DFT results

formula, symmetry, theory, total magnetic moment per atom [μB per atom]
intermetallic Sc₂IrCu, Fm-3m, PBE, 0.00
Mn6B2H, I4/mcm, r2SCAN, 0.00